DFT results

Q: What does r2SCAN meta-GGA give for O_C at the 60° perfect dislocation in carbon (C) [Fd-3m, no. 227] (Burgers vector 1/2⟨110⟩, line along ⟨110⟩, glide plane (111), core structure: glide set, with a 5/7 ring and its core atoms paired along the line, one defect per 10.1 Å of line)?
A: The d_min(O–X) in bulk, X = any neighboring atom, charge state 0 is 1.42 Å, the Löwdin atomic charge on O in the bulk (q = 0) is -0.28 e and the relaxation volume in the bulk, charge state 0 is 4.3 Å³.

Q: What does DFT (PBEsol) give for interstitial O at the 1/2⟨110⟩ 60° dislocation in Au [Fm-3m] (Burgers vector 1/2⟨110⟩, line along ⟨110⟩, glide plane (111), one defect per 8.7 Å of line)?
A: The O nearest-neighbour distance in bulk is 2.11 Å and the Löwdin charge of O in the bulk is -0.92 e.